Calculated properties

an adlayer of CH3O on Si-terminated tetragonal WSi2(112), 1.24 nm² cell | r2SCAN+rVV10//rev-vdW-DF2 (remark: not checked against measurements; the surface itself rearranges; may be far too high, as forms that rebuild the surface were set aside) | ΔEf per adsorbate at θ = 11.3 nm⁻² (ref. CH4(g), H2O(g), H2(g)): 0.40 eV